Crystal & System & Theory & Remark & Hf 4f7/2 CLS relative to the substrate component [eV] & Hf 4f7/2 XPS shift due to initial-state effects, measured from the substrate's own peak [eV] & Screening component of the substrate-referenced hafnium 4f7/2 binding-energy shift [eV] \\
\hline
HfO$_{2}$ (amorphous, 6.7 surface F per nm²) & surface Hf atom (bonded to 6 O, and to Cl of the adsorbate; 3.5 Å below the adsorbate-free surface's top heavy atom) beside reacted Si2Cl6 (split into Cl5FSi2 (with F from the slab, on Hf) and Cl (on Hf)), coverage 0.84 per nm² & r2SCAN ΔSCF on r2SCAN+rVV10 geometries & its lab check passed, but had no case like this; one small patch, and a learned potential made the glass; the surface is metastable, as it has a lower form; other products may be lower; less sure for a transition metal in a compound & 0.36 & 0.40 & -0.04 \\